Crystal & Symmetry & Method & Bulk modulus B [GPa] \\
\hline
LuSi$_{2}$NbO$_{8}$ & I-4m2, No. 119 & PET-OMat-S (machine-learned potential) & 199 \\
intermetallic MgLuCu$_{2}$ & Fm-3m, No. 225 & DFT-r2SCAN & 82 \\
intermetallic Sc$_{4}$MoAl$_{3}$ & I4/mmm, No. 139 & DFT-PBEsol & 93 \\
AcLaTl2Se3S & Pm & MACE-MPA-0 (machine-learned potential) & 28 \\
strontium beryllium phosphide SrBe$_{2}$P$_{2}$ & P-3m1, No. 164 & PET-OMAD-S+D3(BJ) (machine-learned potential) & 85 \\
Ba$_{2}$TlIO$_{6}$ & R-3, No. 148 & MACE-MPA-0 (machine-learned potential) & 71 \\
Ni4AlGe3 & Im-3m & DFT-PBEsol & 159 \\
tungsten molybdenum tin carbide W$_{2}$MoSnC$_{4}$ & P3m1, No. 156 & DFT-HSE06 & 204 \\
TaTi$_{3}$Sb$_{2}$P$_{2}$ & P3m1, No. 156 & PET-OMat-S (machine-learned potential) & 119 \\
cesium gold fluoride Cs$_{2}$AuF & R-3m, No. 166 & WC & 16 \\
ordered SnS$_{0.2}$Se$_{0.2}$Te$_{0.6}$ & Cm, no. 8 & PET-MAD-S 1.6 (machine-learned potential) & 28 \\
intermetallic CaLaAuGa & F-43m, No. 216 & PET-OMat-S (machine-learned potential) & 52 \\